Crystal & Space group & Case & Method & Remark & Result \\
\hline
WRu3O8 & Pmmm, orthorhombic & - & TPSS & doubtful: it includes the strain energy of another functional's geometry & ΔHf -1.23 eV atom⁻¹ \\
TlGaSeTe & C2, monoclinic & +3.38% [100]/[010] shear strain & DFT (PBE) & - & average distance from each atom to its closest neighbor 2.733 angstrom; minimum first-shell distance around Se 2.478 angstrom; largest Se–ligand distance in the first coordination shell 2.905 angstrom \\
BiVBr6 & - & atomically thin sheet & HSE06 hybrid DFT & doubtful: the run may have ended in a false, metastable or unconverged electronic or spin state & calculated electronic band gap 0.00 eV \\
BaSrZrTiO6 & F-43m, cubic & - & HSEsol & - & calculated electronic band gap 3.80 eV \\
Ge6SiC5 & Cm, monoclinic & P = 12 GPa & vdW-DF-cx & - & electronic density of states near the Fermi level (within about 0.4 eV) 0.173 states/eV per atom \\
AgCuAl2 & P4mm, tetragonal & uniaxial [100] strain of +1.5% & EAM (force field) & - & total energy per atom referenced to zero strain 0.944 meV atom⁻¹; stress along the uniaxial loading direction (positive for tension) 1.242 GPa \\
MgAgZn2 & Fm-3m, cubic & P = 4 GPa & PW91 & - & calculated electronic band gap 0.00 eV \\
HfMoO5 & Pm, monoclinic & ε_biax = +1.5% in the (001) plane & HSE06@PBE & - & calculated electronic band gap 2.04 eV \\
InBP2 & R3m, rhombohedral & - & DFT (PBE) & - & ΔHf 0.15 eV atom⁻¹ \\
SrHoFe2O5 & P4/nmm, tetragonal & - & PBE+U & - & ΔHf -2.59 eV atom⁻¹ \\
Li2AuP & P63/mmc & +2.4% biaxial strain in the (0001) plane & DFT-LDA & - & electronic density of states near the Fermi level (within about 0.2 eV) 0.073 states/eV per atom \\
Pb3Ti2SnO9 & Cm, monoclinic & uniaxial [001] strain of -2% & DFT (PBE) & - & largest Ti–ligand distance in the first coordination shell 1.744 angstrom; average transverse strain 0.246 % \\
Pt2GeSi & Pmn21 & +1% biaxial strain in the (010) plane, other dimensions held & SevenNet-l3i5 (machine-learned potential) & - & total energy per atom referenced to zero strain 3.244 meV atom⁻¹; average in-plane stress (tensile positive) 3.071 GPa \\
KNa2Cl3 & Immm & +3% uniaxial strain along [100], other dimensions held & PET-OMAD-S (machine-learned potential) & - & total energy per atom referenced to zero strain 2.448 meV atom⁻¹; stress along the uniaxial loading direction (positive for tension) 1.033 GPa \\
MnFeNi2 & Pmmm, orthorhombic & - & optB86b-vdW & - & magnetization M 0.00 μ_B/atom \\
Ta2O5 & Cmmm & +1.6% biaxial strain in the (001) plane, other dimensions held & DFT (PBEsol) & - & hole effective mass (harmonic mean over directions) 2.088 m₀ \\
CaSrSn2O6 & Fm-3m, cubic & - & RPBE & doubtful: it includes the strain energy of another functional's geometry & ΔHf -1.87 eV atom⁻¹ \\
ordered Sn2.5Ge0.5C2 & R3m, rhombohedral & P = 2.5 GPa & DFT (PBEsol) & - & volume 17.5 Å³/atom \\
Ba2FeTl2O6 & I4/mmm, tetragonal & - & PBE+U & - & ΔHf -1.89 eV atom⁻¹ \\
GeZr3O8 & Pmm2, orthorhombic & - & SevenNet-0 (machine-learned potential) & - & ΔHf -2.82 eV atom⁻¹ \\
MoGeSi & I4mm, tetragonal & ε_biax = +3% in the (001) plane & DFT (PBEsol) & - & volume 15.1 Å³/atom \\
Fe4SbB3O10 & Cm, monoclinic & - & PBE+U & - & a 7.886 angstrom; b-axis lattice constant 15.79 angstrom; c 3.458 angstrom; conventional unit cell angle β 103.9 degrees \\
ZrS2 & - & atomically thin sheet, -0.75% equibiaxial in-plane strain & HSEsol & - & electron affinity 5.11 eV \\
MnBr2 & C2/m, monoclinic & ε_biax = +0.8% in the (001) plane & HSEsol & - & magnetization M 0.00 μ_B/atom \\